bare Cu(111), surface Cu atom (bonded to 9 Cu, and to Sn of the adsorbate; level with the adsorbate-free surface's top heavy atom; one of 3 alike) beside reacted SnH4 (split into H2Sn (on Cu) and 2 × H (on Cu)), coverage 1.14 per nm² / PBEsol ΔSCF on r²SCAN+rVV10 geometries (remark: its lab check passed, but had no case like this; other products may be lower) / BE(Cu 2p3/2) relative to the Fermi edge with single-line experimental calibration: 932.83 eV / XPS chemical shift of Cu 2p3/2 from the substrate component: 0.02 eV